A C atom (bonded to 3 H and In; C-In 2.16 Å) of intact adsorbed InMe3 on am-SiO2 with a surface OH concentration of 4.1 per nm² (adsorption density 0.69 nm⁻²) was studied in r²SCAN+rVV10 (remark: one small patch, and a learned potential made the glass; the surface is metastable, as it has a lower form), where its C–H bond length equals 1.09 Å and its vertical distance above the highest heavy atom of the adsorbate-free surface equals 1.8 Å. Within r²SCAN+rVV10, a C atom (in C5H9N2, which has no bond to the surface; bonded to H and 2 N) of reacted 1,3-dimethylimidazol-2-ylidene (turned into C5H9N2 (with H from the slab, with no bond to the surface)) on Ru(0001), with a full layer of H in fcc hollows (coverage 0.99 per nm²) (remark: other products may be lower) is found to have a C–H bond length of 1.08 Å, a C–N bond length of 1.33 Å and a vertical distance above the highest heavy atom of the adsorbate-free surface of 3.6 Å.